(3 0 1)-oriented Ir2TbP surface (Pnma) | r2SCAN | work function φ: 3.95 eV
(2 1 0)-oriented CoPaSi surface (Pnma), NSP calculation | r2SCAN | work function φ: 3.24 eV
(1 1 1)-oriented W5B2S surface (I4/mcm) | r2SCAN | work function φ: 4.35 eV
(11-20)-oriented Be3W2Si surface (P63/mmc) | r2SCAN | work function φ: 4.92 eV
LaCuSb2 (P4/nmm), (111) surface | r²SCAN+rVV10 | work function φ: 3.80 eV
(1 1 1)-oriented Pd12W surface (Im-3) | r2SCAN | work function φ: 4.83 eV
TlCaN (P4/nmm), (001) surface | r2SCAN | work function φ: 4.86 eV
(11-26)-oriented AlCu2Sr surface (R-3m) | r2SCAN | work function φ: 3.28 eV
(0001)-oriented Pt4Re2N surface (P63/mmc) | r2SCAN | work function φ: 5.61 eV
(2 0 1)-oriented CuPt2Sr3 surface (Pnma) | r2SCAN | work function φ: 2.91 eV
(1 1 2)-oriented Au2WTa2 surface (I4/mmm) | r²SCAN+rVV10 | work function φ: 4.39 eV
(0 2 1)-oriented Ga2PtLa surface (Cmcm) | r2SCAN | work function φ: 3.28 eV
CaZr2O2 (R-3m), (01-15) surface | r2SCAN | work function φ: 2.38 eV
TiMnCo (Cmcm), (011) surface | r2SCAN | work function φ: 3.77 eV
(1 1 0)-oriented PdTeO4 surface (Cmmm) | r2SCAN | work function φ: 4.51 eV
(10-12)-oriented Mg2Ca3As3 surface (P63/mcm) | r²SCAN+rVV10 | work function φ: 3.57 eV
(0001)-oriented Ga2Th2NaGe2N2 surface (R-3m) | r²SCAN+rVV10 | work function φ: 2.17 eV
(1 0 3)-oriented Al2AuRu surface (P4/mmm) | r2SCAN | work function φ: 4.68 eV
(0 0 1)-oriented NiCu2SiTe4 surface (I-42m) | r2SCAN | work function φ: 4.88 eV
IrPt8Zn2Al (P4/mmm), (111) surface | r2SCAN | work function φ: 4.98 eV
(1 0 5)-oriented GaIr5Sc4 surface (P4/mmm) | r2SCAN | work function φ: 4.32 eV
CaNi2Si2 (I4/mmm), (102) surface, no spin | r2SCAN | work function φ: 3.48 eV
(0001)-oriented Au2Zr3N2 surface (P63/mmc) | r2SCAN | work function φ: 4.04 eV
(1 1 0)-oriented Mo6N7 surface (Fm-3m) | r2SCAN | work function φ: 4.64 eV
(1 0 1)-oriented Cu2Ca2Si surface (I4/mmm) | r2SCAN | work function φ: 2.93 eV
Ag6Ga7O14 (R-3), (02-21) surface | r2SCAN | work function φ: 5.89 eV
(0001)-oriented Al2Ni3Ge2 surface (R-3m), NSP calculation | PBEsol | work function φ: 4.87 eV
(10-11)-oriented Pt6La2Si surface (R-3m) | LDA | work function φ: 4.05 eV
(1 0 0)-oriented WNaO3 surface (Pnma) | r2SCAN | work function φ: 3.63 eV
(0 1 0)-oriented PtLa2 surface (Pnma) | r2SCAN | work function φ: 2.78 eV
(1 3 2)-oriented Zr3SiN surface (Cmcm) | r2SCAN | work function φ: 3.49 eV
(0 0 1)-oriented Pd6Fe surface (C2/m) | r2SCAN | work function φ: 4.67 eV